Calculated properties

With MACE-MPA-0 (machine-learned potential), we obtain for Co6Pd in C2/m a lowest optical phonon at the zone centre (negative if imaginary) of 112.1 cm⁻¹.
With MACE-MPA-0 (machine-learned potential), we obtain for FeCoNi in Imm2, orthorhombic a lowest optical phonon at the zone centre (negative if imaginary) of 145.0 cm⁻¹.
Calculations on Ti2MnCo in P4/mmm, tetragonal with SevenNet-l3i5 (machine-learned potential) yield a lowest optical phonon at the zone centre (negative if imaginary) of 140.8 cm⁻¹.
With GGA-PBEsol, we obtain for PbCdSnTe3 in P3m1, trigonal a lowest optical phonon at the zone centre (negative if imaginary) of 51.96 cm⁻¹.
Calculations on GeSi3C3Sn in P3m1, trigonal with DFT-LDA yield a lowest optical phonon at the zone centre (negative if imaginary) of 60.39 cm⁻¹.
Calculations on TiTa2NbC4 in R3m, rhombohedral with PET-OMAD-S (machine-learned potential) yield a lowest optical phonon at the zone centre (negative if imaginary) of 92.11 cm⁻¹.
Calculations on YScInN3 in Imm2 with GGA-PBE yield a lowest optical phonon at the zone centre (negative if imaginary) of 113.1 cm⁻¹, a mean electronic relative permittivity of 9.567 and a long-wavelength refractive index (mean over directions) of 3.093.
With DFT-LDA, we obtain for NbSiC2 in P63mc, hexagonal a lowest optical phonon at the zone centre (negative if imaginary) of 68.64 cm⁻¹.
Calculations on RuCoAl2 in P4/mmm, tetragonal with GGA-PBEsol yield a lowest optical phonon at the zone centre (negative if imaginary) of 182.7 cm⁻¹.
Calculations on MnFe6 in C2/m, monoclinic with SevenNet-l3i5 (machine-learned potential) yield a lowest optical phonon at the zone centre (negative if imaginary) of 132.6 cm⁻¹.
Calculations on TaNbN2 in Imm2, orthorhombic with DFT-LDA yield a lowest optical phonon at the zone centre (negative if imaginary) of 239.7 cm⁻¹.
With GGA-PBE, we obtain for Sc5InN6 in C2/m, monoclinic a lowest optical phonon at the zone centre (negative if imaginary) of 119.2 cm⁻¹.
With PET-MAD-S 1.6 (machine-learned potential), we obtain for NaAgCo2O4 in C2/m, monoclinic a lowest optical phonon at the zone centre (negative if imaginary) of 57.72 cm⁻¹.
Calculations on Hf2Ti7 in Amm2, orthorhombic with PET-OMat-S (machine-learned potential) yield a lowest optical phonon at the zone centre (negative if imaginary) of 59.10 cm⁻¹.
With PBE+D3(BJ), we obtain for HfTiN2Cl2 in Pmm2, orthorhombic a lowest optical phonon at the zone centre (negative if imaginary) of 86.48 cm⁻¹.
With MACE-MPA-0 (machine-learned potential), we obtain for Ti2HfCN2 in Immm a lowest optical phonon at the zone centre (negative if imaginary) of 156.5 cm⁻¹.